First-principles data

NO2F in Fdd2 | hybrid DFT (HSE06) | computed smallest valence-to-conduction band separation at the same k-point 6.80 eV
hR24-tungsten triboride (10-11) surface | DFT (r2SCAN) | WF 6.00 eV